First-principles data

HISS predicts that ordered BeTe0.75Se0.25 (No. 38) has a cell volume per atom of 21.9 Å³ per atom.